tetragonal C1 N2 Zn1 (#122), Cu atom occupying a Zn lattice site (Cu_Zn) by r2SCAN with HSE06 band edges => E_ZPL (electron capture, initial charge 0) 2.68 eV, relaxation energy for electron capture in charge state 0 0.45 eV, mean phonon energy Eph for capture of an electron by the 0 charge state 100 meV, lower-bound Huang-Rhys factor for capture of an electron by the defect with charge 0 4.6, classical energy barrier to non-radiative electron capture by the defect in charge state 0 2.73 eV, peak photon energy emitted if electron capture by the 0 charge state is radiative 2.23 eV
Mg0.75Mn0.25Te (P63mc), random alloy by r2SCAN+rVV10 => mean absolute spin magnetic moment within Mn atomic spheres 4.40 Bohr magnetons
GexPt1−xO2 (x = 0.25) (#136), random mixed crystal by r2SCAN meta-GGA (remark: The cell didn't keep the structure that is given, since the atoms of one kind of site moved 0.22 Å together, so its values are those of a distorted form) => mean atomic volume 10.4 Å³/atom
monoclinic Ga2 O7 Si2 (#14), O vacancy defect (Vac_O), site 4e at 0.3 0.51 0.15, in the growth that favours it most by r2SCAN with HSE06 band edges (remark: further charges may be stable) => defect formation energy ΔHD,q (q = +2, EF = EV) -4.93 eV, defect formation energy ΔHD,q (q = +1, EF = EV) -1.39 eV, defect formation energy ΔHD,q (q = 0, EF = EV) 1.60 eV